{"formula": "gaseous MoCp2Cl2", "case": "name: dichlorobis(cyclopentadienyl)molybdenum", "xc": "G0W0@ωB97X-D3(BJ)//ωB97X-D3(BJ)", "remark": "not checked against measurements", "binding energy of occupied level 1 counted down from the HOMO, degenerate levels counted once [eV]": 7.0, "binding energy of occupied level 2 counted down from the HOMO, degenerate levels counted once [eV]": 8.7, "binding energy of occupied level 3 counted down from the HOMO, degenerate levels counted once [eV]": 8.9, "binding energy of occupied level 4 counted down from the HOMO, degenerate levels counted once [eV]": 9.1, "binding energy of occupied level 5 counted down from the HOMO, degenerate levels counted once [eV]": 10.1, "binding energy of occupied level 6 counted down from the HOMO, degenerate levels counted once [eV]": 10.4}
{"formula": "gaseous Ga(SiH3)", "case": "name: (silyl)gallium", "xc": "G0W0@ωB97X-D3(BJ)//ωB97X-D3(BJ)", "binding energy of occupied level 1 counted down from the HOMO, degenerate levels counted once [eV]": 7.7}
{"formula": "gaseous NbBr3", "case": "name: niobium tribromide", "xc": "G0W0@ωB97X-D3(BJ)//ωB97X-D3(BJ)", "remark": "not checked against measurements", "binding energy of occupied level 1 counted down from the HOMO, degenerate levels counted once [eV]": 8.1, "binding energy of occupied level 2 counted down from the HOMO, degenerate levels counted once [eV]": 8.9, "binding energy of occupied level 3 counted down from the HOMO, degenerate levels counted once [eV]": 10.8, "binding energy of occupied level 4 counted down from the HOMO, degenerate levels counted once [eV]": 11.3, "binding energy of occupied level 5 counted down from the HOMO, degenerate levels counted once [eV]": 11.5, "binding energy of occupied level 6 counted down from the HOMO, degenerate levels counted once [eV]": 11.7}
{"formula": "gaseous WCl2Br2", "case": "name: dibromodichlorotungsten", "xc": "G0W0@ωB97X-D3(BJ)//ωB97X-D3(BJ)", "remark": "not checked against measurements", "binding energy of occupied level 1 counted down from the HOMO, degenerate levels counted once [eV]": 8.3, "binding energy of occupied level 2 counted down from the HOMO, degenerate levels counted once [eV]": 10.9, "binding energy of occupied level 3 counted down from the HOMO, degenerate levels counted once [eV]": 11.3, "binding energy of occupied level 4 counted down from the HOMO, degenerate levels counted once [eV]": 11.6, "binding energy of occupied level 5 counted down from the HOMO, degenerate levels counted once [eV]": 12.0, "binding energy of occupied level 6 counted down from the HOMO, degenerate levels counted once [eV]": 12.3}
{"formula": "gaseous LaFCl2", "case": "name: dichlorofluorolanthanum", "xc": "G0W0@ωB97X-D3(BJ)//ωB97X-D3(BJ)", "remark": "not checked against measurements", "binding energy of occupied level 1 counted down from the HOMO, degenerate levels counted once [eV]": 11.4, "binding energy of occupied level 2 counted down from the HOMO, degenerate levels counted once [eV]": 11.6, "binding energy of occupied level 3 counted down from the HOMO, degenerate levels counted once [eV]": 11.8, "binding energy of occupied level 4 counted down from the HOMO, degenerate levels counted once [eV]": 12.2, "binding energy of occupied level 5 counted down from the HOMO, degenerate levels counted once [eV]": 14.1, "binding energy of occupied level 6 counted down from the HOMO, degenerate levels counted once [eV]": 23.4}
{"formula": "gaseous CH2OMe", "case": "name: methoxymethyl radical", "xc": "G0W0@ωB97X-D3(BJ)//ωB97X-D3(BJ)", "remark": "not checked against measurements", "binding energy of occupied level 1 counted down from the HOMO, degenerate levels counted once [eV]": 7.7, "binding energy of occupied level 2 counted down from the HOMO, degenerate levels counted once [eV]": 11.8, "binding energy of occupied level 3 counted down from the HOMO, degenerate levels counted once [eV]": 12.6, "binding energy of occupied level 4 counted down from the HOMO, degenerate levels counted once [eV]": 13.0, "binding energy of occupied level 5 counted down from the HOMO, degenerate levels counted once [eV]": 14.3, "binding energy of occupied level 6 counted down from the HOMO, degenerate levels counted once [eV]": 16.1}
{"formula": "gaseous Ge(allyl)Me3", "case": "name: (allyl)trimethylgermane", "xc": "G0W0@ωB97X-D3(BJ)//ωB97X-D3(BJ)", "binding energy of occupied level 1 counted down from the HOMO, degenerate levels counted once [eV]": 9.0, "binding energy of occupied level 2 counted down from the HOMO, degenerate levels counted once [eV]": 10.5, "binding energy of occupied level 3 counted down from the HOMO, degenerate levels counted once [eV]": 11.3, "binding energy of occupied level 4 counted down from the HOMO, degenerate levels counted once [eV]": 12.5, "binding energy of occupied level 5 counted down from the HOMO, degenerate levels counted once [eV]": 13.2, "binding energy of occupied level 6 counted down from the HOMO, degenerate levels counted once [eV]": 13.8}
{"formula": "gaseous RuH2(CO)", "case": "name: carbonyldihydridoruthenium", "xc": "G0W0@ωB97X-D3(BJ)//ωB97X-D3(BJ)", "remark": "not checked against measurements", "binding energy of occupied level 1 counted down from the HOMO, degenerate levels counted once [eV]": 8.5, "binding energy of occupied level 2 counted down from the HOMO, degenerate levels counted once [eV]": 9.2, "binding energy of occupied level 3 counted down from the HOMO, degenerate levels counted once [eV]": 11.3, "binding energy of occupied level 4 counted down from the HOMO, degenerate levels counted once [eV]": 11.6, "binding energy of occupied level 5 counted down from the HOMO, degenerate levels counted once [eV]": 15.1, "binding energy of occupied level 6 counted down from the HOMO, degenerate levels counted once [eV]": 18.3}